First-principles data

When the Si adatom on the Pd-terminated (11-20) surface of Fe2P-type Pd2Si (without reconstruction, thermodynamically most stable termination) is calculated with DFT-r2SCAN (remark: not checked against measurements; this ideal face wouldn't be stable in equilibrium; the crystal distorts easily, so it may depend on the cell), the effective formation energy (against the bulk, stoichiometric crystal at 300 °C) is 0.23 eV.

When Mo vacancy in MoSi2 [I4/mmm] is calculated with RPBE (remark: the same calculation in r2SCAN missed its lab check on diffusion in compounds; uses lower magnetic states in which it wasn't relaxed; may not be converged with the cell's size), the effective formation energy (stoichiometric crystal at 300 °C) is 2.11 eV.

When the Si vacancy in the terminating Si layer of C11b WSi2(101) (without reconstruction, thermodynamically most stable termination) is calculated with DFT-PBEsol (remark: not checked against measurements; this ideal face wouldn't be stable in equilibrium; may not be converged with the cell's size), the effective formation energy (against the bulk, stoichiometric crystal at 300 °C) is 2.06 eV.